With optB88-vdW//rev-vdW-DF2, we obtain for Al(N(CH3)2)(Cp)(ads) → Al(N(CH3)2)(ads) + Cp(ads) on NiAl(100) (Al termination) (remark: this method puts whole depositions too far uphill; an adsorbate's ring lies on the surface, and has nearly left its metal) an energy change of the surface reaction, each species adsorbed on its own of -0.31 eV.

With RPBE//rev-vdW-DF2, we obtain for the elementary step SiF4* → SiF3* + F* on Si-terminated WSi2(112) (tetragonal phase) at an initial F* coverage of 9.6 nm⁻² (cell cross-section 1.24 nm^2) (remark: not checked against measurements; the surface itself rearranges; the layer rearranges into a higher form than its reference, and a lower one may exist; an adsorbed state may be short-lived; may include a further rebuilding of the surface) an energy change of the surface reaction, each species adsorbed on its own of 1.33 eV.

With r2SCAN on r2SCAN+rVV10 geometries, we obtain for the reaction Si-O + HBr → Si-Br + H-O of one molecule with one Si-O bond in amorphous Si4O5N2 (at one 1.64 Å bond picked as typical, with the attacked Si bonded to 3 O and 1 N, and the leaving O to 2 Si at an angle of 117° to the bond) (remark: the same calculation in r2SCAN+rVV10 missed its lab check on reaction energies; a learned potential made the glass) a reaction energy ΔE referenced to the isolated molecule and the bare glass, negative if favorable of 2.27 eV.

With rev-vdW-DF2, we obtain for the F-transfer step from adsorbed AlHF2 to the Pt(111) surface, AlHF2* → AlHF* + F* (remark: this method puts whole depositions too far uphill) an energy change of the surface reaction, each species adsorbed on its own of 1.20 eV.

With r2SCAN+rVV10//rev-vdW-DF2, we obtain for CHCHC(ads) → CHC(ads) + CH(ads) on Ir(100) (remark: not checked against measurements) an energy change of the surface reaction, each species adsorbed on its own of -0.90 eV.

With rev-vdW-DF2 on r2SCAN+rVV10 geometries, we obtain for the reaction S-S + H2 → S-H + H-S of one molecule with one S-S bond in amorphous-phase GeS2 (lowest identified by screening such bonds) (remark: the same calculation in r2SCAN+rVV10 missed its lab check on reaction energies; a learned potential made the glass) a reaction energy ΔE referenced to the isolated molecule and the bare glass, negative if favorable of -0.93 eV.

With rev-vdW-DF2, we obtain for CH3CH2I(ads) → C2H5(ads) + I(ads) on Ru(0001) with a preadsorbed C2H5 density of 4.9 nm⁻² (cell cross-section 1.02 nm^2) (remark: not checked against measurements; the layer has a lower arrangement that the search missed; the search may have missed a lower arrangement of the layer) an energy change of the surface reaction, each species adsorbed on its own of -1.54 eV.

With optB88-vdW//rev-vdW-DF2, we obtain for the surface reaction Zn(C2H5)(ads) + WOF4(ads) → Zn(C2H5)F(ads) + WOF3(ads) on W(110) (remark: this method puts whole depositions too far uphill; an adsorbate has partly split) an energy change of the surface reaction, each species adsorbed on its own of -0.61 eV.

With r2SCAN+rVV10, we obtain for the reaction As-As + H2 → As-H + H-As of one molecule with one As-As bond in amorphous-phase As2Se3 (at one 2.51 Å bond picked for a low transition state and as typical, with the attacked As bonded to 1 Se and 2 As, and the leaving As to 2 Se and 1 As at angles of 89° and 107° to the bond) (remark: this method missed its lab check on reaction energies; a learned potential made the glass) a reaction energy ΔE referenced to the isolated molecule and the bare glass, negative if favorable of 0.63 eV.

Calculations on CH2C(O)CHC(C)O(a) → CH2C(O)CHCO(a) + C(a) on the rhodium (100) surface with optB88-vdW//rev-vdW-DF2 (remark: not checked against measurements) yield an energy change of the surface reaction, each species adsorbed on its own of -0.93 eV.

With HSE06-D3(BJ)//r2SCAN+rVV10, we obtain for the reaction O-H* + O-Al(OMe)2* → (O)2Al(OMe)* + MeOH (later ligand exchange; following O-H* + Al(OMe)3 → O-Al(OMe)2* + MeOH; the grafted Al is bonded to one O and two OH of the surface) on hydroxylated α-Al2O3(0001) slab carrying 15.3 bridging OH groups per square nanometre (slab area 1.37 nm² per cell) (remark: not checked against measurements) an energy of reaction including desorption of the gaseous product of 0.51 eV, a reaction energy to the adsorbed products, before desorption of -0.21 eV and a desorption energy of the gas-phase product of 0.72 eV.

With RPBE//rev-vdW-DF2, we obtain for the reaction CH3N* → CH3* + N* on Ni/Si-terminated NiSi(010) (axes b < a < c) (remark: not checked against measurements) an energy change of the surface reaction, each species adsorbed on its own of -0.34 eV.